{"formula": "HBr adsorbed on dried amorphous SiO2, with strained, exposed Si and 1.4 free OH per nm²", "case": "coverage 0.69 per nm², intact", "xc": "HSE06-D3//r²SCAN+rVV10", "remark": "the same calculation in r2SCAN+rVV10 missed its lab check; one small patch, and a learned potential made the glass; the surface is metastable, as it has a lower form", "adsorption energy (negative if bound) [eV]": -0.49}
{"formula": "Al(C2H5)3 adsorbed on Al-terminated θ-CuAl2(001) precovered with 1.1 acac per nm²", "case": "1.83 nm² cell, acac: acetylacetonate", "xc": "rev-vdW-DF2", "remark": "this method missed its lab check on clean surfaces; the surface itself rearranges; it may split as it lands", "adsorption energy (negative if bound) [eV]": -1.44}
{"formula": "Si(OEt)4 adsorbed on bare rutile SnO2(110)", "case": "coverage 0.78 per nm², intact", "xc": "HSE06-D3//r²SCAN+rVV10", "remark": "not checked against measurements; depends on the slab's thickness; at best metastable, as a reacted form is lower in r2SCAN+rVV10", "adsorption energy (negative if bound) [eV]": -2.78}
{"formula": "RhCl3 on the (211) surface of rhodium", "xc": "optB88-vdW//rev-vdW-DF2", "remark": "the same calculation in rev-vdW-DF2 missed its lab check; some starts fell apart, so it may be short-lived", "adsorption energy (negative if bound) [eV]": -6.12, "formation energy (against Rh(s), HCl(g) and H2(g)) [eV]": -3.67}
{"formula": "CH₃N(CH₃)CH₂C(CH₃)O adsorbed on (111)-oriented, Ni/Si-terminated NiSi after prior adsorption of 10.4 O atoms per nm²", "case": "1.16 nm² surface supercell", "xc": "rev-vdW-DF2", "remark": "this method missed its lab check on clean surfaces; the surface itself rearranges; the layer rearranges into a lower form than its reference; the layer has a lower arrangement that the search missed; the search may have missed a lower arrangement of the layer; may include a further rebuilding of the surface", "adsorption energy (negative if bound) [eV]": -3.26, "change in adsorption energy from the clean surface (positive if weaker) [eV]": -0.52}
{"formula": "SO₂ precursor or gas species adsorbed on hydroxylated anatase TiO₂(001), terminal OH site density 4.7/nm²", "case": "molecular adsorbate, areal density 0.78 nm⁻²", "xc": "HSE06-D3//r²SCAN+rVV10", "remark": "not checked against measurements; the real surface's reconstruction is left out", "adsorption energy (negative if bound) [eV]": -0.55}
{"formula": "Co(CO)₃(NO) on a distorted clean cubic TaN(100) surface", "case": "molecular adsorbate, areal density 0.65 nm⁻²", "xc": "r²SCAN+rVV10", "remark": "this method missed its lab check; a lower magnetic state wasn't used; distant slab atoms move, so it may depend on the cell's size; the thin slab distorts; the surface is metastable, as it has a lower form", "adsorption energy (negative if bound) [eV]": -4.35}
{"formula": "atomic F adsorbed on Mo/N-terminated β-Mo2N(001)", "xc": "rev-vdW-DF2", "remark": "this method missed its lab check", "adsorption energy (negative if bound) [eV]": -5.33, "formation energy (against HF(g) and H2(g)) [eV]": -1.44}
{"formula": "HfCp2Me2 adsorbed on hydroxylated monoclinic HfO2(-111), with 2.3 terminal OH and 2.3 bridging OH per nm²", "case": "coverage 0.76 per nm², intact", "xc": "ωB97M-V//r²SCAN+rVV10", "remark": "not checked against measurements", "adsorption energy (negative if bound) [eV]": -1.30}
{"formula": "SiH₃OC(CF₃)(CHC(CF₃)(O)) adsorbed on the Ir(211) surface", "xc": "r²SCAN+rVV10//rev-vdW-DF2", "remark": "the same calculation in rev-vdW-DF2 missed its lab check; some starts fell apart, so it may be short-lived", "adsorption energy (negative if bound) [eV]": -3.29, "formation energy (against H2O(g), CH4(g), SiH4(g), HF(g) and H2(g)) [eV]": 7.02}
{"formula": "adsorbed SiCl₃CH₃ on the Ru/Si-terminated (110) surface of CsCl-type RuSi", "xc": "rev-vdW-DF2", "remark": "this method missed its lab check", "adsorption energy (negative if bound) [eV]": -0.48, "formation energy (against CH4(g), SiH4(g), HCl(g) and H2(g)) [eV]": -2.85}
{"formula": "SiMe3Cl adsorbed on β-Si3N4(0001) with 6.0 NH2 and 6.0 NH per nm²", "case": "coverage 0.67 per nm², intact", "xc": "ωB97M-V//r²SCAN+rVV10", "remark": "not checked against measurements", "adsorption energy (negative if bound) [eV]": -0.47}